TlYTe4 (P4/nbm) by DFT (r2SCAN) -> mass density 6.57 g/cc, signed distance to the hull of all other phases (positive above) 17 meV per atom, atomisation energy per atom 3.37 eV atom⁻¹
SrCa3V4O12 (No. 6) by r²SCAN+U+rVV10 -> mass density 4.61 g/cc, signed distance to the hull of all other phases (positive above) 15 meV per atom
CrTaO4 (I41md) by r²SCAN+U -> mass density 7.54 g/cc, signed distance to the hull of all other phases (positive above) -21 meV per atom
BiNiTe (No. 198) by r²SCAN+rVV10 -> mass density 9.86 g/cc, signed distance to the hull of all other phases (positive above) 10 meV per atom, atomisation energy per atom 3.49 eV atom⁻¹, DOS at EF 0.54 per eV per atom
Y2SiTe (No. 141) by hybrid DFT (HSE06) -> mass density 5.07 g/cc, signed distance to the hull of all other phases (positive above) 66 meV per atom
NdCoSi (No. 129), non-spin-polarized by DFT (r2SCAN) -> mass density 6.56 g/cc, DOS at EF 0.131 per eV per atom
Bi4Ir6O19 (No. 197) by DFT (r2SCAN) -> mass density 10.47 g/cc, signed distance to the hull of all other phases (positive above) 99 meV per atom, atomisation energy per atom 4.61 eV atom⁻¹, DOS at EF 0.21 per eV per atom
GaSb3Te6 (R3m) by HSE06+D3 -> mass density 6.87 g/cc, signed distance to the hull of all other phases (positive above) 40 meV per atom
AgMg2AlSe4 (No. 121) by r²SCAN+rVV10 -> mass density 4.12 g/cc, signed distance to the hull of all other phases (positive above) 10 meV per atom, atomisation energy per atom 3.75 eV atom⁻¹
Sr2Mn3O8 (C2/m) by DFT (r2SCAN) -> mass density 4.81 g/cc, signed distance to the hull of all other phases (positive above) 24 meV per atom, atomisation energy per atom 5.24 eV atom⁻¹
BaTa7O9 (No. 123) by DFT (r2SCAN) -> mass density 11.80 g/cc, signed distance to the hull of all other phases (positive above) 29 meV per atom, atomisation energy per atom 7.40 eV atom⁻¹, DOS at EF 0.16 per eV per atom
K3DyNb2O8 (No. 164) by DFT (r2SCAN) -> mass density 4.03 g/cc, signed distance to the hull of all other phases (positive above) 25 meV per atom
silicon (No. 206) by DFT (r2SCAN) -> mass density 2.55 g/cc, signed distance to the hull of all other phases (positive above) 189 meV per atom, atomisation energy per atom 4.48 eV atom⁻¹, DOS at EF 0.04 per eV per atom; vs experimental value: density 2.559 g/cm³ (Si-III (gamma), cubic, metastable, after pressure release); Si (Fd-3m): cohesive energy 4.66 eV per atom (enthalpy of sublimation)
La2Rh4Ga3 (No. 64) by DFT (r2SCAN) -> mass density 9.13 g/cc, signed distance to the hull of all other phases (positive above) 15 meV per atom, atomisation energy per atom 5.10 eV atom⁻¹, DOS at EF 0.40 per eV per atom
BaSrCu2O4 (P4/mmm) by r²SCAN+U -> mass density 6.11 g/cc, signed distance to the hull of all other phases (positive above) 37 meV per atom
Tb3MgCd2 (Cmmm) by DFT (r2SCAN) -> mass density 7.59 g/cc, signed distance to the hull of all other phases (positive above) -6 meV per atom, DOS at EF 0.93 per eV per atom
RbSr2BiO5 (Immm) by r²SCAN+rVV10 -> mass density 5.96 g/cc, signed distance to the hull of all other phases (positive above) -29 meV per atom, atomisation energy per atom 4.57 eV atom⁻¹
layered perovskite Sr2VO4 by DFT (r2SCAN) -> mass density 5.27 g/cc, signed distance to the hull of all other phases (positive above) -8 meV per atom, atomisation energy per atom 5.85 eV atom⁻¹, DOS at EF 0.26 per eV per atom
brannerite-type magnesium metavanadate by r²SCAN+U -> mass density 3.66 g/cc, signed distance to the hull of all other phases (positive above) 12 meV per atom
β-indium monoselenide by rev-vdW-DF2 -> mass density 5.43 g/cc, signed distance to the hull of all other phases (positive above) -20 meV per atom; vs experimental value: density 5.55 g/cm³ (hexagonal)
FeCo3 (No. 221) by DFT (r2SCAN) -> mass density 8.73 g/cc, signed distance to the hull of all other phases (positive above) 97 meV per atom, atomisation energy per atom 4.72 eV atom⁻¹, DOS at EF 0.54 per eV per atom
LaCuOTe (P4/nmm) by DFT (r2SCAN) -> mass density 7.03 g/cc, signed distance to the hull of all other phases (positive above) 9 meV per atom, atomisation energy per atom 5.32 eV atom⁻¹
Cr3RhN (No. 221) by r²SCAN+rVV10 -> mass density 7.55 g/cc, signed distance to the hull of all other phases (positive above) 77 meV per atom, atomisation energy per atom 4.71 eV atom⁻¹, DOS at EF 0.72 per eV per atom
zirconium tungstate (No. 15) by DFT (r2SCAN) -> mass density 6.84 g/cc, signed distance to the hull of all other phases (positive above) 30 meV per atom, atomisation energy per atom 6.70 eV atom⁻¹; vs experimental value: ZrW2O8 (P213): density 5.08 g/cm³
GaPSe2S2 (No. 16) by r²SCAN+rVV10 -> mass density 3.34 g/cc, signed distance to the hull of all other phases (positive above) 54 meV per atom, atomisation energy per atom 3.40 eV atom⁻¹
Ga2SnTe (No. 122) by r²SCAN+rVV10 -> mass density 5.43 g/cc, signed distance to the hull of all other phases (positive above) 41 meV per atom, atomisation energy per atom 3.18 eV atom⁻¹
ZnNiAs2O7 (P21/c) by r²SCAN+U -> mass density 4.82 g/cc, signed distance to the hull of all other phases (positive above) 21 meV per atom
RbMgNiF6 (No. 74) by r²SCAN+U -> mass density 3.68 g/cc, signed distance to the hull of all other phases (positive above) 34 meV per atom
Mg2HgZn2Se5 (C2) by r²SCAN+rVV10 -> mass density 5.14 g/cc, signed distance to the hull of all other phases (positive above) 26 meV per atom, atomisation energy per atom 3.07 eV atom⁻¹
CuMgGaTe3 (Cm) by r²SCAN+rVV10 -> mass density 5.15 g/cc, signed distance to the hull of all other phases (positive above) 38 meV per atom, atomisation energy per atom 3.27 eV atom⁻¹
V3N2 (R-3c) by DFT (r2SCAN) -> mass density 6.18 g/cc, signed distance to the hull of all other phases (positive above) 47 meV per atom, atomisation energy per atom 5.87 eV atom⁻¹, DOS at EF 0.70 per eV per atom
calcium metagermanate (No. 61) by DFT (r2SCAN) -> mass density 3.90 g/cc, signed distance to the hull of all other phases (positive above) 17 meV per atom, atomisation energy per atom 5.42 eV atom⁻¹; vs experimental value: CaGeO3 (perovskite, Pnma): density 5.17 g/cm³